DFT results

| Crystal | Symmetry | Case | Functional | Remark | Result |
|---|---|---|---|---|---|
| wurtzite AlN | P63mc | Be on Al's site next to Be on Al's site, charge -1, spin 1/2, about Cs symmetry, nucleus: Be with 4 N at 1.77 to 1.84 Å, part of the defect, 1.77 Å from the atom with the most spin | DD-PBE0 on HSE06 geometries | - | isotropic hyperfine coupling constant for ⁹Be 4.23 MHz; ⁹Be anisotropic hyperfine parameter b (A∥ = a + 2b) -1.04 MHz; ⁹Be nuclear quadrupolar coupling constant C_Q 0.24 MHz; Voronoi spin population of the atom -0.006 electrons |
| beta-gallium oxide | C2/m | Be–Cl complex (BeGa–ClO), charge +1, spin 1/2, on the Ga site with 4 O at a mean 1.84 Å and the O site with 3 Ga at a mean 1.91 Å, about C1 symmetry, nucleus: Be with 3 O at 1.57 to 1.68 Å and 1 Cl at 2.15 Å, part of the defect, 1.68 Å from the atom with the most spin | r2SCAN on HSE06 geometries | - | isotropic hyperfine coupling constant for ⁹Be 2.92 MHz; ⁹Be anisotropic hyperfine parameter b (A∥ = a + 2b) -0.99 MHz; ⁹Be nuclear quadrupolar coupling constant C_Q 1.40 MHz; Voronoi spin population of the atom -0.007 electrons |
| C | Fd-3m | Be on C's site next to Sn on C's site, charge -1, spin 1/2, about C3v symmetry, nucleus: Be with 6 C at 1.62 to 2.06 Å and 1 Sn at 1.96 Å, part of the defect and with the most spin | HSE06 hybrid DFT | - | isotropic hyperfine coupling constant for ⁹Be -38.5 MHz; ⁹Be anisotropic hyperfine parameter b (A∥ = a + 2b) -4.24 MHz; ⁹Be nuclear quadrupolar coupling constant C_Q 1.70 MHz; nuclear quadrupole coupling asymmetry η 0.00; Voronoi spin population of the atom 0.219 electrons; atomic s spin population ρ_s (PAW sphere) 0.027 electrons |
| 4H-silicon carbide | - | B–Be complex (BC–BeSi), 4H polytype, charge 0, spin 1/2, on the hexagonal site of Si and the quasi-cubic site of C, about Cs symmetry, nucleus: Be with 3 C at 1.77 to 1.82 Å, part of the defect, 2.44 Å from the atom with the most spin | HSE06 hybrid DFT | this charge is never the stable one; probably depends on the cell's size | isotropic hyperfine coupling constant for ⁹Be 1.93 MHz; ⁹Be anisotropic hyperfine parameter b (A∥ = a + 2b) -0.67 MHz; ⁹Be nuclear quadrupolar coupling constant C_Q 2.07 MHz; nuclear quadrupole coupling asymmetry η 0.27; Voronoi spin population of the atom 0.014 electrons; atomic s spin population ρ_s (PAW sphere) -0.001 electrons |